DFT results

At the r2SCAN+rVV10 level, the etch step (*Si)Si(OH)3 + HF(g) → *SiH + SiF(OH)3(g) (HF breaking the last Si-Si back bond; once the site has reacted with 2 H2O) on Si(100)-(2×1), with one H on each dimer atom (1.18 nm² cell) shows a Si-H distance of the newly formed bond in the product of 1.48 Å.
At the ωB97X-D3(BJ) level, gaseous C2F4 (name: tetrafluoroethylene) shows a R_C–F of 1.318 Å and a C–C distance of 1.319 Å.
According to r2SCAN, a Zn atom (neighbours O at 1.88, 1.91, 1.98 and 2.22 Å; nearest metal Zn at 2.93 Å; 3.91 Å from the defect) at interstitial H (charge +1; as a hydroxyl; nearest metals Zn at 2.5 Å, Ga at 2.5 Å, In at 2.6 Å, Zn at 2.6 Å and In at 2.9 Å) in am-InGaZnO4 (remark: such values missed their lab check; a learned potential made the glass; includes a lasting rearrangement of the glass) has a ⁶⁷Zn quadrupole coupling C_Q (eQV_zz/h) of 35.2 MHz and an EFG asymmetry parameter η of 0.48.
At the HSE06 on r2SCAN geometries level, an O vacancy (charge +1; the missing O was bonded to 4 Ga; nearest metals Ga at 1.7 Å, Ga at 2.1 Å, Ga at 2.2 Å, Ga at 2.3 Å and Ga at 3.3 Å) in am-Ga2O3 (remark: not checked against measurements; a learned potential made the glass; this form is never the stable one in HSE06) shows a square root of the second central moment of the full EPR spectrum due to In, Ga and H hyperfine interactions of 110.9 mT, a standard deviation of the complete electron paramagnetic resonance line shape from hyperfine coupling to all indium, gallium and hydrogen nuclei but the single largest contributor of 7.8 mT and a spin participation ratio (as a fraction of a cell of about 180 atoms) of 0.027.